(001)-oriented Ag₂SiTe₄Zn surface (I-42m, #121) by r²SCAN+rVV10 → semilocal ionisation potential IP = E_vac − EV 4.48 eV, electron affinity Eea calculated with a semilocal XC functional 3.86 eV